Computed values

Calculations on the Al(111)/wz-Al0.67Sc0.33N(0001)/Al(111) heterostructure under short-circuit conditions (8 cation planes thick, ordered alloy with zigzag chains of the rarer cation, fcc Al strained to fit the film, abrupt single-domain model, with 1/3 N added for each outermost cation at its top interface, polarized away from the top interface) with r²SCAN+rVV10 (remark: not checked against measurements; an electrode reconstructed; an electrode reconstructed in the reference capacitor; includes any change in the interface's reconstruction) yield an energy change from the stoichiometric interface (relative to N2 at 0 K, uncorrected) of -2.79 eV per N added.

Calculations on substitutional boron adjacent to a lattice vacancy (B_Si–Vac_Si) in Si (silicon) (net spin 0 μB at charge +1 and 1 μB at charge 0) with DD-r²SCAN (remark: the carrier changes its orbital on the way; from an extrapolated curve; such barriers missed their lab check, and real ones can be far lower) yield a classical capture barrier from the configuration-coordinate curves (electron capture at charge +1) of 1.40 eV.